First-principles data

With LDA, we obtain for the (1 1 0) face of Sc4GeTe4 in C2/m, No. 12 (3.8 Å thick layer) a calculated lowest direct bandgap of 0.473 eV.
Calculations on a neutral Ca-site vacancy (VCa) in Ca2Pd3Au in R-3m, No. 166 (supercell size: 24 atoms, reference: pure elements) with LAK (remark: doubtful: it includes the strain energy of another functional's geometry) yield a formation enthalpy of 1.12 eV.
With PBEsol, we obtain for the (1 0 0) face of uranium oxide selenide in P4/nmm, No. 129 (7.6 Å thick layer) (remark: doubtful) a calculated bandgap of 0.00 eV.
With PBEsol, we obtain for Ca substituting for Sr in SrMg5 in P6/mmm (1 in 12) a substitutional energy of 0.19 eV.
With PBEsol+SOC, we obtain for the (1 1 1) face of HoIn3 in Pm-3m, No. 221 (5.3 Å thick layer) a magnetic moment of 0.84 μB per atom.
With HSEsol, we obtain for the (1 0 0) face of vanadium(IV) oxide in P-1, No. 2 (13.8 Å thick layer) (remark: doubtful: this k-mesh is coarse for a metal) an ionisation energy of 5.33 eV.
Calculations on Pb2AsI in R3m with MVS yield a D(E) averaged from about 0.4 eV below to about 0.4 eV above E_F of 0.064 states/eV per atom.
Calculations on a two-dimensional structure of Hf2SnS5Se in Cm, No. 8 (N = 2 layers) with mTASK yield an E_vac − E_CBM of 5.06 eV.
With HSE06, we obtain for a Ru atom occupying a Zr lattice site (RuZr) in orthorhombic calcium zirconium trioxide (on 1 of 8 sublattice sites) a substitutional energy of 7.67 eV.
With HSE06, we obtain for Pt substituting for In (site 1 of 2) in InSnSb in R3m (1 in 8) a D(E) averaged from about 0.4 eV below to about 0.4 eV above E_F of 0.322 states/eV per atom.
With LDA, we obtain for Rb2Ag4S3 in C2/m a calculated energy gap between occupied and unoccupied states of 0.068 eV.
With r²SCAN, we obtain for Sb substituting for Cd in LiCdBO3 in P-6 (1 in 6) (remark: doubtful) a substitutional energy of 3.04 eV.
With r²SCAN, we obtain for CsRbIrClBr5 in Imm2, No. 44 a mean atomic volume of 32.5 Å³/atom.
With MACE-MPA-0+D3(BJ) (machine-learned potential), we obtain for a neutral Cs vacancy in CsMg2Zn2As3 in P-4m2 (32-atom cell, from the pure elements) a formation enthalpy of 2.23 eV.
With AM05, we obtain for an Al atom occupying a Sn lattice site (AlSn) in Au7AgIn2Sn2 in C2/m, No. 12 (on 1 of 4 sublattice sites) (remark: doubtful) a D(E) averaged from about 0.4 eV below to about 0.4 eV above E_F of 0.379 states/eV per atom.
With vdW-DF-cx, we obtain for the (1 0 0) face of Ir5Pt in Cmmm, No. 65 (3.8 Å thick layer) a work function Φ of 5.67 eV.
Calculations on a (11-20)-oriented film of VGaO2 (~8 Å thick, indexed on the ordered crystal's axes) with HISS yield a calculated bandgap of 0.00 eV.
Calculations on a neutral C vacancy (next to 5 Ti and 1 V) in Ti2VC2 in C2/m (30-atom cell) with HSEsol (remark: doubtful: the average over energy may be far from the value at the Fermi level itself, and can even change the other way) yield a D(E) averaged from about 0.4 eV below to about 0.4 eV above E_F of 0.420 states/eV per atom.
With BEEF-vdW, we obtain for an Ag atom occupying an Au lattice site (AgAu) in LaAuBi2 in P4/nmm, No. 129 (on 1 of 8 sublattice sites) a D(E) averaged from about 0.4 eV below to about 0.4 eV above E_F of 0.408 states/eV per atom.
Calculations on a neutral S-on-Pt antisite (SPt) (site 1 of 5) in Pt5SSe8Te in P3m1, No. 156 (supercell size: 45 atoms, reference: pure elements) with PET-MAD-S 1.6 (machine-learned potential) (remark: doubtful: it includes the strain energy of another functional's geometry) yield a formation enthalpy of 2.71 eV.
With r²SCAN, we obtain for the (10-11) surface of Co4Pd in R-3m (8.8 Å film) a surface energy σ of 2.13 J/m2.
With PBEsol, we obtain for Ti2FeIr2CuAl2 in P-4m2, No. 115 a D(E) averaged from about 0.4 eV below to about 0.4 eV above E_F of 0.565 states/eV per atom.
With PBEsol, we obtain for Zn substituting for Cu in Zr2CuTe4 in I41/amd (1 in 4) a D(E) averaged from about 0.4 eV below to about 0.4 eV above E_F of 0.490 states/eV per atom.
With HSE06, we obtain for the (001) surface of Lu2ZrO5 in Cmcm (5.4 Å film) an ionisation energy of 5.22 eV.